We ran r2SCAN+D3(BJ) on Cd2Cl3Br in Pmm2 (remark: doubtful) and found that its length of lattice vector c is 7.646 Å.
When HfGe in Cmcm is calculated with r²SCAN, the electronic DOS in a window of about ±0.2 eV centered on the Fermi energy is 0.325 states/eV per atom.
When Cd<sub>2</sub>SeTe in Pmmn is calculated with DFT-LDA, the mean atomic volume is 24.2 Å³/atom.
We ran MS0 on Sr2YScPt4Zn2 in C222 and found that its electronic DOS in a window of about ±0.4 eV centered on the Fermi energy is 0.518 states/eV per atom and its energy relative to the composition-weighted average of SrScPt<sub>2</sub>Zn and SrYPt<sub>2</sub>Zn in their I-4m2 forms is 2.855 meV/atom.
When PtAlSi in P4/nmm (on the lattice of PtGaSi) is calculated with TASK, the electronic DOS in a window of about ±0.2 eV centered on the Fermi energy is 0.285 states/eV per atom.
We ran BEEF-vdW on vanadium molybdenum tungsten oxide (V<sub>2</sub>MoWO<sub>10</sub>) in P-4 (remark: not the ground state; doubtful: it relaxed to a cell whose proportions differ from the given one's by over 8%) and found that its orientationally averaged effective hole mass (harmonic average) is 2.432 m₀ and its maximum atom-resolved spin moment is 0.929 μB.
When Ag<sub>2</sub>Au<sub>2</sub>O<sub>4</sub>PbSn in C2 (-0.5% biaxial strain in the (001) plane) is calculated with GGA-PBEsol, the min. optical phonon freq. at Γ (imag. as negative) is 25.72 cm⁻¹.
When AgAs<sub>2</sub>Ga<sub>3</sub>Se<sub>2</sub> in P-4m2 is calculated with MS2 (remark: doubtful: it includes the strain energy of another functional's geometry), the formation energy per atom is -0.35 eV per atom.